Simulation summary

Formula, Symmetry, Case, Method, Calculated bandgap [eV]
Mg₂Sc₂Pt₃, "R-3m, no. 166", "+3% equibiaxial strain in (0001), other strain components zero", TPSS, 0.00